Crystal, Space group, Case, Functional, Bader charge of the Cr atom in charge state +1 [e]
PZT 50/50, "R3m, No. 160", Cr_i center, DFT-r2SCAN, 1.31